the gas-phase ion-pair formation e⁻ + HfCpH → HfH⁺ + Cp⁻ + e⁻ was studied in ωB97M-V//ωB97X-D3(BJ) (remark: not checked against measurements; a ground state's spin is unsure; spin-contaminated; a structure keeps a stray imaginary mode), where its thermochemical threshold energy at 0 K equals 9.53 eV.